Simulation summary

formula  symmetry  case  method  calculated energy gap [eV]
MgZrO3  R-3, #148  (11-20)-oriented surface, film 5.3 angstroms in thickness  HSE06  5.6